DFT results

Crystal  System  Theory  Remark  Closest N···Si contact, N of the molecule to Si of the surface [Å]  Closest H···N contact, H of the molecule to N of the surface [Å]  Δd_max(N–C)/d0 upon adsorption [%]  Total Bader charge of the adsorbed molecule [e]
amorphous Si₃N₄ with 4.3 × 10¹⁴ F/cm² and 4.3 × 10¹⁴ NH/cm²  aniline adsorbed, 1.16 nm² cell  r²SCAN+rVV10  one patch of a glass that a learned potential made; the slab has a lower form  2.12  2.03  3  0.05